Computed values

Ge2Se3Sn2Te (Pm), +0.8% uniaxial strain along [010]
functional: GLLB-SC
calculated band gap: 0.74 eV

BGa2InN4 (P3m1), on the lattice of InAl2BN4
functional: PBEsol
calculated smallest direct gap: 1.071 eV

AlN6Sc2Y3 (Cm)
functional: MACE-MPA-0 (machine-learned potential)
lowest optical phonon at the zone centre (negative if imaginary): 58.84 cm⁻¹

anatase TiO2 (I41/amd), +2% biaxial strain in the (001) plane
functional: PBE0
calculated smallest direct gap: 4.601 eV
experimental value: unstrained TiO2 (anatase, I41/amd): smallest direct gap 3.5 eV

Au4GeLa2Zn (R-3m)
functional: PBEsol
calculated band gap: 0.00 eV

GeSbScSe4 (I-4m2), +1.2% uniaxial strain along [001]
functional: PET-OMat-S (machine-learned potential)
volume: 25.5 Å³/atom

Ag2AlCo (P3m1)
functional: LDA (VWN)
remark: doubtful
largest spin moment on one atom: 0.979 μB

KAgH2O2 (Pm)
functional: PBEsol
density: 3.845 g/cm³
mean distance to the nearest neighbour: 1.456 Å
lattice constant a: 3.060 Å
lattice constant b: 4.117 Å
lattice constant c: 6.378 Å
β of the conventional cell: 103.4 °

Cu3Ni3Sn2 (Pmm2), -0.5% biaxial strain in the (001) plane
functional: PBEsol
volume: 13.1 Å³/atom

Al2BLa (P6222), -2% uniaxial strain along [11-20]
functional: PBE
density of states within about 0.4 eV of the Fermi level: 0.483 states/eV per atom
energy relative to the unstrained cell: 2.348 meV/atom
uniaxial stress, positive in tension: -1.778 GPa

SnGeSi4N8 (Pm), -2.4% uniaxial strain along [100]
functional: PBE+D3
mean electron effective mass: 0.47 m_e

Ir4ScY (F-43m)
functional: PBEsol
volume: 17.0 Å³/atom